DFT results

formula & case & functional & remark & result \\
\hline
CH₃NH* → CH₃N* + H* step on ruthenium/silicon-terminated CsCl-type RuSi(110) & - & harmonic transition-state theory on RPBE//rev-vdW-DF2 & - & log10 of the rate constant of the forward reaction in s⁻¹ at 200 °C 2.4; log10 of the rate constant of the forward reaction in s⁻¹ at 300 °C 4.3; log10 of the rate constant of the forward reaction in s⁻¹ at 400 °C 5.6; log10 of the reverse reaction rate per site in s⁻¹ at unit coverages and 300 °C 3.5 \\
the reaction CCOH* → CCO* + H* on Ir(211) & - & harmonic transition-state theory on rev-vdW-DF2 & this method missed its lab check on barriers & log10 of the rate constant of the forward reaction in s⁻¹ at 200 °C 2.6; log10 of the rate constant of the forward reaction in s⁻¹ at 300 °C 4.4; log10 of the rate constant of the forward reaction in s⁻¹ at 400 °C 5.7; log10 of the reverse reaction rate per site in s⁻¹ at unit coverages and 300 °C 1.8 \\
TiF₄(a) → TiF₃(a) + F(a) on the Si-terminated (111) face of TiSi₂, Strukturbericht C54 & - & harmonic transition-state theory on optB88-vdW//rev-vdW-DF2 & the same calculation in rev-vdW-DF2 missed its lab check on barriers; an earlier saddle may be higher & log10 of the rate constant of the forward reaction in s⁻¹ at 200 °C 10.4; log10 of the rate constant of the forward reaction in s⁻¹ at 300 °C 10.5; log10 of the rate constant of the forward reaction in s⁻¹ at 400 °C 10.7; log10 of the reverse reaction rate per site in s⁻¹ at unit coverages and 300 °C 9.3; common logarithm of the reaction probability per molecule striking the surface from the gas at 300 °C -2.0 \\
step TiHF₃* + H* → TiF₃* + H₂* on the Al-terminated γ-TiAl(110) surface & - & harmonic transition-state theory on r2SCAN+rVV10//rev-vdW-DF2 & the same calculation in rev-vdW-DF2 missed its lab check on barriers; the saddle is only one stage's, and another may be higher; DFT didn't follow the whole path; the slab's lower magnetic state isn't used & base-10 logarithm of the per-site forward rate constant in s⁻¹ at 200 °C and unit coverages -1.1; base-10 logarithm of the per-site forward rate constant in s⁻¹ at 300 °C and unit coverages 1.5; base-10 logarithm of the per-site forward rate constant in s⁻¹ at 400 °C and unit coverages 3.3 \\
conversion of adsorbed SiH₄ and adsorbed chlorine into adsorbed SiH₃ and adsorbed HCl on Co/Si-terminated CoSi(100) & - & harmonic transition-state theory on r2SCAN+rVV10//rev-vdW-DF2 & the same calculation in rev-vdW-DF2 missed its lab check on barriers; the slab's lower magnetic state isn't used & base-10 logarithm of the per-site forward rate constant in s⁻¹ at 200 °C and unit coverages 5.5; base-10 logarithm of the per-site forward rate constant in s⁻¹ at 300 °C and unit coverages 6.8; base-10 logarithm of the per-site forward rate constant in s⁻¹ at 400 °C and unit coverages 7.7; log10 of the reverse reaction rate per site in s⁻¹ at unit coverages and 300 °C 11.1 \\
*CH₃CH₂CHCH₂ → *CH₃CHCHCH₂ + *H over Rh(211) & - & harmonic transition-state theory on rev-vdW-DF2 & this method missed its lab check on barriers & log10 of the rate constant of the forward reaction in s⁻¹ at 200 °C 12.6; log10 of the rate constant of the forward reaction in s⁻¹ at 300 °C 12.7; log10 of the rate constant of the forward reaction in s⁻¹ at 400 °C 12.8; log10 of the reverse reaction rate per site in s⁻¹ at unit coverages and 300 °C 6.5; common logarithm of the reaction probability per molecule striking the surface from the gas at 300 °C 0.0 \\
the reaction CCCHCHCHCO* → CCHCHCHCC* + O* on Cu(111) & - & harmonic transition-state theory on r2SCAN+rVV10//rev-vdW-DF2 & the same calculation in rev-vdW-DF2 missed its lab check on barriers & log10 of the rate constant of the forward reaction in s⁻¹ at 200 °C 2.4; log10 of the rate constant of the forward reaction in s⁻¹ at 300 °C 3.8; log10 of the rate constant of the forward reaction in s⁻¹ at 400 °C 4.8; log10 of the reverse reaction rate per site in s⁻¹ at unit coverages and 300 °C 4.0 \\
*CH₂C(O)CHC(CH₂)O → *CH₂C(O)CHC(CH)O + *H over Ru(10-11) & - & harmonic transition-state theory on rev-vdW-DF2 & this method missed its lab check on barriers & log10 of the rate constant of the forward reaction in s⁻¹ at 200 °C 5.8; log10 of the rate constant of the forward reaction in s⁻¹ at 300 °C 7.1; log10 of the rate constant of the forward reaction in s⁻¹ at 400 °C 8.1; log10 of the reverse reaction rate per site in s⁻¹ at unit coverages and 300 °C 6.7 \\
the reaction Ta(CH3C(CH2)CH3)(CH3)3Cl* → Ta(CH3)3Cl* + CH3C(CH2)CH3* on Al-terminated Al3Ta(110) & - & harmonic transition-state theory on optB88-vdW//rev-vdW-DF2 & the same calculation in rev-vdW-DF2 missed its lab check on barriers & log10 of the rate constant of the forward reaction in s⁻¹ at 200 °C 10.5; log10 of the rate constant of the forward reaction in s⁻¹ at 300 °C 11.0; log10 of the rate constant of the forward reaction in s⁻¹ at 400 °C 11.4; log10 of the reverse reaction rate per site in s⁻¹ at unit coverages and 300 °C -1.3 \\
surface reaction CH₂N* → CH₂* + N* on the Ni-terminated δ-Ni₂Si(100) surface (axes b < a < c) & - & harmonic transition-state theory on rev-vdW-DF2 & this method missed its lab check on barriers & log10 of the rate constant of the forward reaction in s⁻¹ at 200 °C -2.0; log10 of the rate constant of the forward reaction in s⁻¹ at 300 °C 0.5; log10 of the rate constant of the forward reaction in s⁻¹ at 400 °C 2.2; log10 of the reverse reaction rate per site in s⁻¹ at unit coverages and 300 °C 5.1 \\
reaction CH3C(CH2)CH2* → tmm* + H* on Mo/N-terminated β-Mo2N(001) & tmm: trimethylenemethane & harmonic transition-state theory on RPBE//rev-vdW-DF2 & - & log10 of the rate constant of the forward reaction in s⁻¹ at 200 °C 8.1; log10 of the rate constant of the forward reaction in s⁻¹ at 300 °C 8.9; log10 of the rate constant of the forward reaction in s⁻¹ at 400 °C 9.5 \\
the reaction CHCOH* → CHCO* + H* on Co(0001) & - & harmonic transition-state theory on RPBE//rev-vdW-DF2 & - & log10 of the rate constant of the forward reaction in s⁻¹ at 200 °C 3.8; log10 of the rate constant of the forward reaction in s⁻¹ at 300 °C 5.5; log10 of the rate constant of the forward reaction in s⁻¹ at 400 °C 6.7; log10 of the reverse reaction rate per site in s⁻¹ at unit coverages and 300 °C 2.9; common logarithm of the reaction probability per molecule striking the surface from the gas at 300 °C 0.0 \\
CH₃CH(CH₂)CH₃ loss from surface-bound Al(CH₃CH(CH₂)CH₃), with both fragments remaining adsorbed, on Al/Rh-terminated RhAl(110) & - & harmonic transition-state theory on r2SCAN+rVV10//rev-vdW-DF2 & the same calculation in rev-vdW-DF2 missed its lab check on barriers & log10 of the rate constant of the forward reaction in s⁻¹ at 200 °C -3.0; log10 of the rate constant of the forward reaction in s⁻¹ at 300 °C -0.3; log10 of the rate constant of the forward reaction in s⁻¹ at 400 °C 1.5; log10 of the reverse reaction rate per site in s⁻¹ at unit coverages and 300 °C 7.9 \\
Al(CH₃)₃(a) → Al(CH₃)₂(a) + CH₃(a) on the molybdenum (321) surface & - & harmonic transition-state theory on r2SCAN+rVV10//rev-vdW-DF2 & the same calculation in rev-vdW-DF2 missed its lab check on barriers; no saddle was found on the path & log10 of the rate constant of the forward reaction in s⁻¹ at 200 °C 13.0; log10 of the rate constant of the forward reaction in s⁻¹ at 300 °C 13.1; log10 of the rate constant of the forward reaction in s⁻¹ at 400 °C 13.1; log10 of the reverse reaction rate per site in s⁻¹ at unit coverages and 300 °C 5.4; common logarithm of the reaction probability per molecule striking the surface from the gas at 300 °C 0.0 \\
H atom transfer from adsorbed CNH to the Si-terminated CoSi₂(111) surface, leaving CN* & - & harmonic transition-state theory on RPBE//rev-vdW-DF2 & - & log10 of the rate constant of the forward reaction in s⁻¹ at 200 °C -0.5; log10 of the rate constant of the forward reaction in s⁻¹ at 300 °C 1.6; log10 of the rate constant of the forward reaction in s⁻¹ at 400 °C 3.1; log10 of the reverse reaction rate per site in s⁻¹ at unit coverages and 300 °C 3.9 \\
SiBrCl₂* dissociation to SiBrCl* + Cl* over the hexagonal MoSi₂(10-11) surface with Si termination & - & harmonic transition-state theory on optB88-vdW//rev-vdW-DF2 & the same calculation in rev-vdW-DF2 missed its lab check on barriers; the surface itself rearranges & log10 of the rate constant of the forward reaction in s⁻¹ at 200 °C 9.3; log10 of the rate constant of the forward reaction in s⁻¹ at 300 °C 9.9; log10 of the rate constant of the forward reaction in s⁻¹ at 400 °C 10.4; log10 of the reverse reaction rate per site in s⁻¹ at unit coverages and 300 °C 2.9 \\
scission of SiH₂Cl₂* into SiH₂Cl* and Cl* on the (011) face of PtSi terminated by Si (axes b < a < c) & - & harmonic transition-state theory on r2SCAN+rVV10//rev-vdW-DF2 & the same calculation in rev-vdW-DF2 missed its lab check on barriers & log10 of the rate constant of the forward reaction in s⁻¹ at 200 °C 8.1; log10 of the rate constant of the forward reaction in s⁻¹ at 300 °C 8.8; log10 of the rate constant of the forward reaction in s⁻¹ at 400 °C 9.3; log10 of the reverse reaction rate per site in s⁻¹ at unit coverages and 300 °C -4.7; common logarithm of the reaction probability per molecule striking the surface from the gas at 300 °C -3.7 \\
dissociation of adsorbed Ta(HCl)(NH)Cl₂ to adsorbed Ta(NH)Cl₂ and HCl on N-terminated ε-TaN(10-11) & - & harmonic transition-state theory on optB88-vdW//rev-vdW-DF2 & the same calculation in rev-vdW-DF2 missed its lab check on barriers; a reactant or product has no intact minimum & log10 of the rate constant of the forward reaction in s⁻¹ at 200 °C 6.1; log10 of the rate constant of the forward reaction in s⁻¹ at 300 °C 7.2; log10 of the rate constant of the forward reaction in s⁻¹ at 400 °C 8.0 \\
H atom transfer from adsorbed CH₃NH₂ to the Si-terminated NiSi₂(111) surface, leaving CH₃NH* & - & harmonic transition-state theory on optB88-vdW//rev-vdW-DF2 & the same calculation in rev-vdW-DF2 missed its lab check on barriers & log10 of the rate constant of the forward reaction in s⁻¹ at 200 °C 4.6; log10 of the rate constant of the forward reaction in s⁻¹ at 300 °C 6.0; log10 of the rate constant of the forward reaction in s⁻¹ at 400 °C 7.0; log10 of the reverse reaction rate per site in s⁻¹ at unit coverages and 300 °C 2.0; common logarithm of the reaction probability per molecule striking the surface from the gas at 300 °C -1.8 \\
the reaction SiF* + H* → HF* + Si* on Si-terminated tetragonal WSi2(112) & - & harmonic transition-state theory on r2SCAN+rVV10//rev-vdW-DF2 & the same calculation in rev-vdW-DF2 missed its lab check on barriers; the surface itself rearranges & base-10 logarithm of the per-site forward rate constant in s⁻¹ at 200 °C and unit coverages -11.8; base-10 logarithm of the per-site forward rate constant in s⁻¹ at 300 °C and unit coverages -7.4; base-10 logarithm of the per-site forward rate constant in s⁻¹ at 400 °C and unit coverages -4.3 \\
NH_ads → H_ads + N_ads on Ti₅Si₃(0001), Si/Ti-terminated & - & harmonic transition-state theory on r2SCAN+rVV10//rev-vdW-DF2 & the same calculation in rev-vdW-DF2 missed its lab check on barriers; run without spin, with rev-vdW-DF2's change with spin added; the program warned about an electronic state & log10 of the rate constant of the forward reaction in s⁻¹ at 200 °C 3.3; log10 of the rate constant of the forward reaction in s⁻¹ at 300 °C 5.0; log10 of the rate constant of the forward reaction in s⁻¹ at 400 °C 6.2; log10 of the reverse reaction rate per site in s⁻¹ at unit coverages and 300 °C -6.7 \\
reaction Al(iPr-amd)Cl* → AlCl* + iPr-amd* on Al/Co-terminated CoAl(110) & iPr-amd: N,N'-diisopropylacetamidinate & harmonic transition-state theory on rev-vdW-DF2 & this method missed its lab check on barriers; the program warned about an electronic state & log10 of the rate constant of the forward reaction in s⁻¹ at 200 °C 3.6; log10 of the rate constant of the forward reaction in s⁻¹ at 300 °C 4.9; log10 of the rate constant of the forward reaction in s⁻¹ at 400 °C 5.8 \\
bond cleavage in CH₂OH* yielding CH₂* and OH* on the Sc/Si-terminated (010) facet of ScSi (axes chosen so that c < a < b) & - & harmonic transition-state theory on rev-vdW-DF2 & this method missed its lab check on barriers & log10 of the rate constant of the forward reaction in s⁻¹ at 200 °C 7.4; log10 of the rate constant of the forward reaction in s⁻¹ at 300 °C 8.5; log10 of the rate constant of the forward reaction in s⁻¹ at 400 °C 9.3 \\
dissociation of adsorbed C₂H₂ into adsorbed CHC and H on the Al/Ir-terminated IrAl(110) surface & - & harmonic transition-state theory on optB88-vdW//rev-vdW-DF2 & the same calculation in rev-vdW-DF2 missed its lab check on barriers & log10 of the rate constant of the forward reaction in s⁻¹ at 200 °C -3.1; log10 of the rate constant of the forward reaction in s⁻¹ at 300 °C -0.1; log10 of the rate constant of the forward reaction in s⁻¹ at 400 °C 2.0; log10 of the reverse reaction rate per site in s⁻¹ at unit coverages and 300 °C 2.8; common logarithm of the reaction probability per molecule striking the surface from the gas at 300 °C 0.0 \\
*TaCl₅ + *SiH₃ → *TaCl₄ + *SiH₃Cl on Si-terminated TaSi₂(10-12) & - & harmonic transition-state theory on r2SCAN+rVV10//rev-vdW-DF2 & the same calculation in rev-vdW-DF2 missed its lab check on barriers; the barrier may be far too high, as the path may not begin at the reactant's lowest pose; further bonds break past the saddle & base-10 logarithm of the per-site forward rate constant in s⁻¹ at 200 °C and unit coverages 1.8; base-10 logarithm of the per-site forward rate constant in s⁻¹ at 300 °C and unit coverages 3.8; base-10 logarithm of the per-site forward rate constant in s⁻¹ at 400 °C and unit coverages 5.2; log10 of the reverse reaction rate per site in s⁻¹ at unit coverages and 300 °C 3.8 \\
H loss from SiHBr* to give SiBr* and H* on the Si-terminated (210) facet of TiSi (axis convention b < c < a) & - & harmonic transition-state theory on rev-vdW-DF2 & this method missed its lab check on barriers & log10 of the rate constant of the forward reaction in s⁻¹ at 200 °C 8.9; log10 of the rate constant of the forward reaction in s⁻¹ at 300 °C 9.7; log10 of the rate constant of the forward reaction in s⁻¹ at 400 °C 10.3; log10 of the reverse reaction rate per site in s⁻¹ at unit coverages and 300 °C 11.4 \\
reaction Al(N(CH3)2)(EtCp)* → Al(EtCp)* + N(CH3)2* on Al-terminated RuAl(100) & - & harmonic transition-state theory on r2SCAN+rVV10//rev-vdW-DF2 & the same calculation in rev-vdW-DF2 missed its lab check on barriers & log10 of the rate constant of the forward reaction in s⁻¹ at 200 °C 1.2; log10 of the rate constant of the forward reaction in s⁻¹ at 300 °C 3.4; log10 of the rate constant of the forward reaction in s⁻¹ at 400 °C 5.0; log10 of the reverse reaction rate per site in s⁻¹ at unit coverages and 300 °C 11.6 \\
ligand transfer from Al(CH₃CH(CH₂)CH₃)3Cl* to Ti(CH₃)Cl₂* giving Al(CH₃CH(CH₂)CH₃)2Cl* and Ti(CH₃CH(CH₂)CH₃)(CH₃)Cl₂* on Al-terminated Al₃Ti(110) & - & harmonic transition-state theory on r2SCAN+rVV10//rev-vdW-DF2 & the same calculation in rev-vdW-DF2 missed its lab check on barriers; may include the slab's own magnetism & base-10 logarithm of the per-site forward rate constant in s⁻¹ at 200 °C and unit coverages -0.3; base-10 logarithm of the per-site forward rate constant in s⁻¹ at 300 °C and unit coverages 1.8; base-10 logarithm of the per-site forward rate constant in s⁻¹ at 400 °C and unit coverages 3.2 \\
the reaction Ti(N(CH3)2)3(Cp)* → Ti(cyclo[CCHCHCHCH])(N(CH3)2)3* + H* on N/Ti-terminated TiN(100) & - & harmonic transition-state theory on r2SCAN+rVV10//rev-vdW-DF2 & the same calculation in rev-vdW-DF2 missed its lab check on barriers & log10 of the rate constant of the forward reaction in s⁻¹ at 200 °C 6.2; log10 of the rate constant of the forward reaction in s⁻¹ at 300 °C 7.0; log10 of the rate constant of the forward reaction in s⁻¹ at 400 °C 7.7; log10 of the reverse reaction rate per site in s⁻¹ at unit coverages and 300 °C -2.2; common logarithm of the reaction probability per molecule striking the surface from the gas at 300 °C -2.8 \\
formation of dmap* and SiCl₃* from SiCl₃OCH(CH₂N(CH₃)₂)(CH₃)* on the NiSi(111) surface terminated by Ni and Si & dmap: 1-dimethylamino-2-propoxide & harmonic transition-state theory on rev-vdW-DF2 & this method missed its lab check on barriers; it probably has a faster way to split; only an estimate, as no saddle converged & log10 of the rate constant of the forward reaction in s⁻¹ at 200 °C 0.4; log10 of the rate constant of the forward reaction in s⁻¹ at 300 °C 2.4; log10 of the rate constant of the forward reaction in s⁻¹ at 400 °C 3.8; log10 of the reverse reaction rate per site in s⁻¹ at unit coverages and 300 °C -5.3; common logarithm of the reaction probability per molecule striking the surface from the gas at 300 °C -4.4 \\
*W(C₂H₅)F → *W(C₂H₅) + *F over W(110) & - & harmonic transition-state theory on rev-vdW-DF2 & this method missed its lab check on barriers & log10 of the rate constant of the forward reaction in s⁻¹ at 200 °C 1.2; log10 of the rate constant of the forward reaction in s⁻¹ at 300 °C 3.2; log10 of the rate constant of the forward reaction in s⁻¹ at 400 °C 4.6; log10 of the reverse reaction rate per site in s⁻¹ at unit coverages and 300 °C 10.6 \\
scission of SiH₂N(CH₃)₂* into SiHN(CH₃)₂* and H* on the (011) face of IrSi terminated by Si (axes b < a < c) & - & harmonic transition-state theory on rev-vdW-DF2 & this method missed its lab check on barriers & log10 of the rate constant of the forward reaction in s⁻¹ at 200 °C 7.8; log10 of the rate constant of the forward reaction in s⁻¹ at 300 °C 8.8; log10 of the rate constant of the forward reaction in s⁻¹ at 400 °C 9.4; log10 of the reverse reaction rate per site in s⁻¹ at unit coverages and 300 °C 6.7 \\